HfZrO3Te [Pmm2], sheet, 1L by HSE06@PBE (remark: doubtful) -> IP 5.14 eV
MgIn2TiN4 [P-6m2], (11-20) surface, 5.3 Å film by DFT-PBEsol -> IP 4.51 eV
GeSiO4 [Cmmm], (010) facet, 12.3 Å thin film by WC -> IP 7.79 eV
LiNbO3-type LiTaO3, (11-20) facet, 7.7 Å thin film by DFT-PBE -> IP 6.98 eV
SrZn2N2 [P2/m], (110) surface, 10.2 Å film by r2SCAN+D3(BJ) -> IP 3.25 eV
PtAsBr [P3m1], sheet, 2 ML by PBE+D3(BJ) (remark: doubtful) -> IP 4.60 eV
In2SeS [R3m], sheet, 3 ML by r2SCAN+rVV10 (remark: doubtful) -> IP 6.16 eV
Al3PAsSb [Cm], (010) facet, 4.1 Å thin film by DFT-PBEsol -> IP 5.58 eV
Li3PS4 [I-42m], (100) facet, 8.3 Å thin film by DFT-PBEsol -> IP 5.75 eV
hexagonal CdSe, (11-20) facet, 8.6 Å thin film by DFT-PBEsol -> IP 5.83 eV [experiment: CdSe (wurtzite, P63mc): ionisation energy = 6.62 eV (photothreshold)]
Hf2ZrS4Te2, neutral Te-on-Hf antisite defect in a sheet, supercell size: 36 atoms by DFT-PBE -> IP 5.56 eV
wurtzite ZnS, (11-20) facet, 7.7 Å thin film by PW91+U -> IP 6.53 eV [experiment: ZnS (phase not stated): ionisation energy = 7.5 eV]